Calculated properties

Ca4Te3O [Pm-3m] by PBEsol0 (remark: doubtful: it includes the strain energy of another functional's geometry) -> CaO–CaTe mixing energy (Fm-3m endmembers as reference) 449.6 meV per atom